Calculated properties

Formula  Space group  Method  Result
trigonal potassium calcium neptunium bromide KCaNpBr6  P-31c, #163  r2SCAN+rVV10 shifted to the HSE06 gap  energy at which direct absorption first reaches 1 per micrometre 4.80 eV; computed absorption threshold measured from the band-gap energy 0.95 eV; energy at which direct absorption first reaches 10 per micrometre 5.13 eV; absorption coefficient at 589 nm from direct transitions 0.00 per μm; ideal solar cell efficiency for a 0.5 μm thick absorber with direct absorption only 0.0 %
monoclinic SrCoPoO5  C2/c, #15  r2SCAN+U  volume per atom 15 Å³/atom